CuTaSe3 (space group Pnma) by r2SCAN meta-GGA => bulk/shear modulus ratio 1.80, vl 3.29 km/s, shear sound velocity 1.86 km/s, vm 2.07 km/s, Debye temperature θD 218 K, minimum phonon thermal conductivity 0.49 W m⁻¹ K⁻¹
CaLaPtSi3 (space group Fmmm) by r2SCAN meta-GGA (remark: metallic, and in good metals electrons carry most of the heat) => bulk/shear modulus ratio 1.58, vl 5.41 km/s, shear sound velocity 3.17 km/s, vm 3.52 km/s, Debye temperature θD 377 K, minimum phonon thermal conductivity 0.85 W m⁻¹ K⁻¹
Ca3ZnIn (space group Cmcm) by r2SCAN meta-GGA (remark: metallic, and in good metals electrons carry most of the heat) => bulk/shear modulus ratio 1.57, vl 4.02 km/s, shear sound velocity 2.36 km/s, vm 2.62 km/s, Debye temperature θD 252 K, minimum phonon thermal conductivity 0.51 W m⁻¹ K⁻¹
Z phase (CrNbN) by r2SCAN meta-GGA (remark: metallic, and in good metals electrons carry most of the heat) => bulk/shear modulus ratio 1.39, vl 7.56 km/s, shear sound velocity 4.58 km/s, vm 5.06 km/s, Debye temperature θD 672 K, minimum phonon thermal conductivity 1.8 W m⁻¹ K⁻¹
Mg2ZrPt (space group F-43m) by r2SCAN meta-GGA => bulk/shear modulus ratio 1.98, vl 4.89 km/s, shear sound velocity 2.68 km/s, vm 2.99 km/s, Debye temperature θD 340 K, minimum phonon thermal conductivity 0.83 W m⁻¹ K⁻¹
MgNiPt4Ga2 (space group P4/mmm) by r2SCAN meta-GGA (remark: metallic, and in good metals electrons carry most of the heat) => bulk/shear modulus ratio 2.69, vl 4.48 km/s, shear sound velocity 2.23 km/s, vm 2.50 km/s, Debye temperature θD 307 K, minimum phonon thermal conductivity 0.85 W m⁻¹ K⁻¹
Y4Te3Se2S2 (space group C2/m) by r2SCAN+rVV10 => bulk/shear modulus ratio 2.10, vl 4.14 km/s, shear sound velocity 2.23 km/s, vm 2.49 km/s, Debye temperature θD 243 K, minimum phonon thermal conductivity 0.51 W m⁻¹ K⁻¹
Ho2Mn12P7 (space group P-6) by r2SCAN meta-GGA (remark: metallic, and in good metals electrons carry most of the heat) => bulk/shear modulus ratio 1.13, vl 5.33 km/s, shear sound velocity 3.40 km/s, vm 3.73 km/s, Debye temperature θD 461 K, minimum phonon thermal conductivity 1.2 W m⁻¹ K⁻¹